Task: estimate the DFT-PBEsol result for ordered Ba0.5Sr0.5TiO3 in Pm (+1.6% equibiaxial strain in (100)).
Answer: elastic strain energy 3.705 meV atom⁻¹ and mean in-plane stress σ∥ (positive = tensile) 3.256 GPa

Task: estimate the MACE-MPA-0 (machine-learned potential) result for ordered In0.8Al0.2P0.6As0.4 in R3m (-1.6% equibiaxial strain in (0001)).
Answer: elastic strain energy 5.699 meV atom⁻¹ and mean in-plane stress σ∥ (positive = tensile) -2.193 GPa

Q: What does PET-MAD-S 1.6 (machine-learned potential) give for TaNbO5 in Pmn2_1 (ε = +3% along [001], all other strain components zero)?
A: The elastic strain energy is 11.59 meV atom⁻¹ and the axial stress under uniaxial loading (tensile positive) is 8.623 GPa.

Q: What does PBE+D3(BJ) give for ordered MoS0.25Se1.75 in P3m1 (-3.6% equibiaxial strain in (0001))?
A: The elastic strain energy is 39.23 meV atom⁻¹ and the mean in-plane stress σ∥ (positive = tensile) is -9.406 GPa.

Q: What does SevenNet-0 (machine-learned potential) give for Ti2ZrCN2 in I4/mmm (-1.5% biaxial strain in the (110) plane)?
A: The elastic strain energy is 10.28 meV atom⁻¹ and the mean in-plane stress σ∥ (positive = tensile) is -10.36 GPa.

Q: What does rigid-ion Morse (force field) give for 2H-ScCuO2 in P6_3/mmc (-1.2% equibiaxial strain in (10-10))?
A: The elastic strain energy is 4.805 meV atom⁻¹ and the mean in-plane stress σ∥ (positive = tensile) is -5.183 GPa.

Task: estimate the PET-MAD-S 1.6 (machine-learned potential) result for LaB12Pb in P4/mmm (+2% equibiaxial strain in (001)).
Answer: elastic strain energy 10.03 meV atom⁻¹ and mean in-plane stress σ∥ (positive = tensile) 7.557 GPa

Task: estimate the DFT-PBE result for Ti4Co5Pt in P4/mmm (+2% biaxial strain in the (001) plane) (remark: doubtful).
Answer: elastic strain energy 9.384 meV atom⁻¹

Task: estimate the PET-OMat-S (machine-learned potential) result for Ga3ScAl2N6 in P31m (under biaxial strain of +1% in the (0001) plane, other dimensions fixed).
Answer: elastic strain energy 3.049 meV atom⁻¹ and mean in-plane stress σ∥ (positive = tensile) 4.066 GPa

Q: What does PET-OMat-S (machine-learned potential) give for ordered Ta0.5Nb0.5As in Imm2 (under biaxial strain of +1% in the (001) plane, other dimensions fixed)?
A: The elastic strain energy is 4.552 meV atom⁻¹ and the mean in-plane stress σ∥ (positive = tensile) is 4.013 GPa.

Task: estimate the DFT (r2SCAN) result for ordered In0.75Ga0.25N in Pm (+3% [010] uniaxial strain).
Answer: elastic strain energy 6.881 meV atom⁻¹ and axial stress under uniaxial loading (tensile positive) 5.040 GPa

Task: estimate the PET-OMAD-S (machine-learned potential) result for ordered BaHf0.5Zr0.25Ti0.25O3 in I4mm (-1% [100] uniaxial strain) (remark: doubtful).
Answer: elastic strain energy 1.239 meV atom⁻¹ and axial stress under uniaxial loading (tensile positive) -2.838 GPa

Task: estimate the PBE+D3(BJ) result for corundum-type In2O3 in R-3c (+2% equibiaxial strain in (11-20)).
Answer: elastic strain energy 6.977 meV atom⁻¹ and mean in-plane stress σ∥ (positive = tensile) 4.108 GPa

Task: estimate the MACE-MPA-0 (machine-learned potential) result for TiSi4C5 in R3m (+1.2% equibiaxial strain in (11-20)).
Answer: elastic strain energy 3.899 meV atom⁻¹ and mean in-plane stress σ∥ (positive = tensile) 4.604 GPa

Task: estimate the SevenNet-0 (machine-learned potential) result for GaAl2N3 in P3m1 (+1% uniaxial strain along [0001]).
Answer: elastic strain energy 1.186 meV atom⁻¹ and axial stress under uniaxial loading (tensile positive) 3.473 GPa

Task: estimate the Tersoff (force field) result for ordered Si0.5Ge0.5 in R-3m (+1% equibiaxial strain in (0001)).
Answer: elastic strain energy 2.618 meV atom⁻¹ and mean in-plane stress σ∥ (positive = tensile) 1.943 GPa

Q: What does DFT (LDA) give for ordered Sn0.5Ge0.5Se0.5Te0.5 in Pmm2 (-0.75% equibiaxial strain in (001))?
A: The elastic strain energy is 1.067 meV atom⁻¹ and the mean in-plane stress σ∥ (positive = tensile) is -0.857 GPa.

Q: What does optB88-vdW give for ordered SnS1.5Se0.5 in P3m1 (+1% equibiaxial strain in (0001))?
A: The elastic strain energy is 1.886 meV atom⁻¹ and the mean in-plane stress σ∥ (positive = tensile) is 1.204 GPa.

Q: What does PW91 give for t-ZrO2 (+2% [001] uniaxial strain)?
A: The elastic strain energy is 3.016 meV atom⁻¹ and the axial stress under uniaxial loading (tensile positive) is 4.451 GPa.

Task: estimate the WC result for hcp Cu (+1.2% equibiaxial strain in (11-20)) (remark: doubtful).
Answer: elastic strain energy 2.612 meV atom⁻¹

Task: estimate the PET-MAD-S 1.6 (machine-learned potential) result for VReIrPt in Pmm2 (under biaxial strain of -4.5% in the (001) plane, other dimensions fixed).
Answer: elastic strain energy 139.4 meV atom⁻¹ and mean in-plane stress σ∥ (positive = tensile) -41.69 GPa

Task: estimate the DFT-PBEsol result for stannite-type Cu2ZnGeTe4 (+1% equibiaxial strain in (001)).
Answer: elastic strain energy 1.046 meV atom⁻¹ and mean in-plane stress σ∥ (positive = tensile) 0.656 GPa

Task: estimate the PET-OMat-S (machine-learned potential) result for A15 V3As (+1.5% equibiaxial strain in (110)).
Answer: elastic strain energy 5.460 meV atom⁻¹ and mean in-plane stress σ∥ (positive = tensile) 4.384 GPa

Task: estimate the DFT-PBEsol result for ordered Ba0.5Sr0.5NbO3 in P4/mmm (-2.25% equibiaxial strain in (001)) (remark: doubtful).
Answer: elastic strain energy 17.48 meV atom⁻¹

Q: What does SevenNet-l3i5 (machine-learned potential) give for ordered Ge0.5Si0.5O2 in Cmmm (+1.2% [100] uniaxial strain)?
A: The elastic strain energy is 1.783 meV atom⁻¹ and the axial stress under uniaxial loading (tensile positive) is 5.354 GPa.

Task: estimate the DFT-PBE result for Sc2InN3 in I4/mmm (-1.5% [001] uniaxial strain).
Answer: elastic strain energy 2.220 meV atom⁻¹ and axial stress under uniaxial loading (tensile positive) -3.899 GPa

Task: estimate the PET-OMat-S (machine-learned potential) result for RuCoNi2Si8 in P4mm (under biaxial strain of -4.5% in the (100) plane, other dimensions fixed).
Answer: elastic strain energy 66.93 meV atom⁻¹ and mean in-plane stress σ∥ (positive = tensile) -19.80 GPa

Q: What does PET-OMAD-S (machine-learned potential) give for WRu3O8 in C2/m (-1.5% biaxial strain in the (010) plane)?
A: The elastic strain energy is 5.697 meV atom⁻¹ and the mean in-plane stress σ∥ (positive = tensile) is -5.237 GPa.

Q: What does SevenNet-l3i5 (machine-learned potential) give for Ni8As6BiSb in Fmm2 (+3% uniaxial strain along [001])?
A: The elastic strain energy is 2.849 meV atom⁻¹ and the axial stress under uniaxial loading (tensile positive) is 1.928 GPa.

Q: What does DFT-PBEsol give for InGaAlN3 in Cc (-1.2% equibiaxial strain in (100))?
A: The elastic strain energy is 3.961 meV atom⁻¹ and the mean in-plane stress σ∥ (positive = tensile) is -3.982 GPa.

Q: What does CHGNet 0.3.0+D3(BJ) (machine-learned potential) give for 1T-HfSe2 in P-3m1 (-3% biaxial strain in the (0001) plane)?
A: The elastic strain energy is 8.368 meV atom⁻¹ and the mean in-plane stress σ∥ (positive = tensile) is -1.802 GPa.

Q: What does DFT-PBE give for BaPbSn2S4 in C2/m (+1.5% equibiaxial strain in (010))?
A: The elastic strain energy is 2.259 meV atom⁻¹ and the mean in-plane stress σ∥ (positive = tensile) is 0.899 GPa.